r2SCAN+rVV10 predicts that polar orthorhombic (space group No. 29) HfO2 co-substituted with Y (6.25% of cation sites) and Si (3.12% of cation sites) plus compensating O-site vacancies (1.56% of O sites) (stress-free, one quasi-random Hf29Y2SiO63 cell, uniform polarization reversal through the tetragonal structure) (remark: this method missed its lab check; real films switch at far lower fields) has an intrinsic coercive field from the maximum slope of the switching path, forward of 11.4 MV/cm and an intrinsic E_c from the steepest slope of the path (backward) of 7.9 MV/cm.